The Ru$_{\mathrm{Ba}}$ defect in rhombohedral BaTiO$_{3}$ was studied in HSE06 (remark: this charge state isn't settled), where its distance from the Ru atom to its nearest neighbour, O (charge +6) equals 1.59 Å and its displacement of the Ru atom from the lattice site (charge +6) equals 1.14 Å.